Calculated properties

MgNbPt2(110) surface [P4/mmm], film 6.1 angstroms in thickness by r2SCAN+SOC → density of states within about 0.2 eV of the Fermi energy 0.520 states/eV per atom
Pd4Au4Ag(100) surface [I4/mmm], film 16.9 angstroms in thickness by GGA-PBEsol → density of states within about 0.2 eV of the Fermi energy 0.749 states/eV per atom
MAX-phase Ti2GaN by GGA-PBEsol → density of states within about 0.2 eV of the Fermi energy 0.410 states/eV per atom
NiAuSnSb [P3m1] by GGA-PBEsol → density of states within about 0.2 eV of the Fermi energy 0.427 states/eV per atom, average electron speed at the Fermi level 7.288 10⁵ m/s, Voigt–Reuss–Hill shear modulus 38.12 GPa, isotropic Young's modulus in the Voigt–Reuss–Hill (VRH) scheme 102.4 GPa, elastic constant C11 156.7 GPa, elastic constant C12 86.71 GPa
LaIrRhSnP [P4/nmm] by vdW-DF2 → density of states within about 0.2 eV of the Fermi energy 0.411 states/eV per atom
Nb3In(110) surface [P4/mmm], film 9.6 angstroms in thickness by optB86b-vdW (remark: doubtful) → density of states within about 0.2 eV of the Fermi energy 0.996 states/eV per atom
Nb4VMn5(101) surface [P4/mmm], film 8.8 angstroms in thickness by HSE06 hybrid DFT → density of states within about 0.2 eV of the Fermi energy 0.380 states/eV per atom
YB2C2(101) surface [I4/mcm], film 6.4 angstroms in thickness by r2SCAN+D3(BJ) → density of states within about 0.2 eV of the Fermi energy 0.315 states/eV per atom
Hf4Pd [I4/mmm] by BLYP → density of states within about 0.2 eV of the Fermi energy 1.069 states/eV per atom
RuIr3 [P4/mmm], (110) surface, 9.5 Å film by r2SCAN+SOC (remark: doubtful) → density of states within about 0.2 eV of the Fermi energy 1.034 states/eV per atom
Ag5Al [P-62m] by WC → density of states within about 0.2 eV of the Fermi energy 0.282 states/eV per atom
Nb3Pd(010) surface [Cmmm], film 6.6 angstroms in thickness by HSE06 hybrid DFT → density of states within about 0.2 eV of the Fermi energy 0.714 states/eV per atom
Sr5CaZn6(100) surface [Cmmm], film 8.0 angstroms in thickness by HISS → density of states within about 0.2 eV of the Fermi energy 0.707 states/eV per atom
V4Au2CN [P-3m1] by GGA-PBEsol → density of states within about 0.2 eV of the Fermi energy 0.601 states/eV per atom, Voigt–Reuss–Hill shear modulus 99.16 GPa, isotropic Young's modulus in the Voigt–Reuss–Hill (VRH) scheme 258.6 GPa, elastic constant C11 368.8 GPa, elastic constant C12 140.3 GPa, elastic constant C13 148.5 GPa
Ca4PdIn(001) surface [C2/c], film 5.6 angstroms in thickness by GGA-PBEsol → density of states within about 0.2 eV of the Fermi energy 0.753 states/eV per atom
Sc4Pt2CuZn(11-20) surface [R-3m], film 9.2 angstroms in thickness by r2SCAN meta-GGA → density of states within about 0.2 eV of the Fermi energy 0.796 states/eV per atom